Computed values

With HSE, we obtain for rhombohedral BiCrF₆ (R3̄, rhombohedral) (remark: doubtful: it relaxed to a cell whose proportions differ from the given one's by over 8%) a formation energy of -2.74 eV per atom.
With r²SCAN, we obtain for K2OsO2BrCl3 (Fmm2) a formation energy of -1.44 eV per atom.
With MACE-MPA-0 (machine-learned potential), we obtain for tetragonal Mg₃BN₃ (P4/mmm, tetragonal) a formation energy of -0.86 eV per atom.
With optB86b-vdW, we obtain for rhombohedral CsRb₂SbF₆ (R3, rhombohedral) a formation energy of -2.76 eV per atom.
With r²SCAN, we obtain for trigonal GeSi₅ (P3m1, trigonal) (remark: doubtful: it includes the strain energy of another functional's geometry) a formation energy of 0.01 eV per atom.
Calculations on GeSb3 (R-3m) with r2SCAN+rVV10 yield a formation energy of 0.11 eV per atom.
Calculations on monoclinic Cu₂Al₅ (C2/m, monoclinic) with HSE yield a formation energy of -0.04 eV per atom.
Calculations on CaSnSSe (Pmm2) with PET-OMat-S (machine-learned potential) yield a formation energy of -1.23 eV per atom.
Calculations on Pb4Cd2Se5S (C2/m) with r²SCAN yield a formation energy of -0.66 eV per atom.
With r²SCAN, we obtain for orthorhombic Hf₃InN (Cmcm, orthorhombic) a formation energy of -0.96 eV per atom.
Calculations on tetragonal InP (I4/m, tetragonal) with GGA-PBEsol yield a formation energy of 0.15 eV per atom. Experiment gives InP (F-43m) a formation enthalpy of -88.7 kJ/mol, or -0.46 eV/atom (298 K).
Calculations on trigonal Ba₃SrTa₂Se₉ (P3̄m1, trigonal) with DFT-LDA (remark: doubtful: it includes the strain energy of another functional's geometry) yield a formation energy of -1.30 eV per atom.
With DFT-LDA, we obtain for triclinic Mg₄ZnCdSe₆ (P1, triclinic) (remark: doubtful: it includes the strain energy of another functional's geometry) a formation energy of -1.01 eV per atom.
With r2SCAN+rVV10+SOC, we obtain for tetragonal Hf₂Ga (I4/mcm, tetragonal) a formation energy of -0.48 eV per atom.
Calculations on trigonal TaMo₃CN₃ (P3m1, trigonal) with optB86b-vdW (remark: doubtful: it includes the strain energy of another functional's geometry) yield a formation energy of -0.28 eV per atom.
With HSE, we obtain for triclinic MgGa₂S₃Se (P1, triclinic) a formation energy of -1.01 eV per atom.
Calculations on Ru3Sb (P63/mmc) with SevenNet-0 (machine-learned potential) yield a formation energy of 0.18 eV per atom.
Calculations on trigonal ZrPtS₃Te (P3m1, trigonal) with DFT-LDA yield a formation energy of -1.02 eV per atom.
Calculations on tetragonal MoNi₆Zn (P4/mmm, tetragonal) with GGA-PBEsol yield a formation energy of -0.16 eV per atom.
With GGA-PBEsol, we obtain for triclinic Rb₂LiInBr₂Cl₄ (P1̄, triclinic) a formation energy of -1.64 eV per atom.
With HSE, we obtain for tetragonal Lu₂SiSe (P4/mmm, tetragonal) (remark: doubtful: it includes the strain energy of another functional's geometry) a formation energy of -1.36 eV per atom.
With TPSS, we obtain for tetragonal In₂SnS (I4̄2d, tetragonal) a formation energy of -0.16 eV per atom.
Calculations on tetragonal Sr₄PbTe₅ (I4/mmm, tetragonal) with SCAN+rVV10 (remark: doubtful: it includes the strain energy of another functional's geometry) yield a formation energy of -1.63 eV per atom.
Calculations on monoclinic Hf₂SnSSe₅ (Cm, monoclinic) with r2SCAN+D3(BJ) yield a formation energy of -1.17 eV per atom.
With HSE, we obtain for tetragonal ordered ZnSe₀.₅Te₀.₅ (I4̄2d, tetragonal) (remark: doubtful: it includes the strain energy of another functional's geometry) a formation energy of -0.72 eV per atom.
With r2SCAN+rVV10, we obtain for Ni2PtSe6 (R-3) a formation energy of -0.37 eV per atom.
Calculations on famatinite-type In₀.₇₅Ga₀.₂₅As with HSE (remark: doubtful: it includes the strain energy of another functional's geometry) yield a formation energy of -0.39 eV per atom.
Calculations on trigonal Cs₆OTe₂ (P3̄m1, trigonal) with r²SCAN yield a formation energy of -1.24 eV per atom.
Calculations on trigonal Ru₃As₂ (P3̄m1, trigonal) with optB86b-vdW yield a formation energy of -0.01 eV per atom.
With rev-vdW-DF2, we obtain for hexagonal LaTeCl (P6₃mc, hexagonal) a formation energy of -1.97 eV per atom.
Calculations on orthorhombic W₂AgRh (Pmm2, orthorhombic) with DFT-LDA yield a formation energy of 0.24 eV per atom.
With RPA@r2SCAN, we obtain for HfH2SeS (C2/m) a formation energy of -0.97 eV per atom.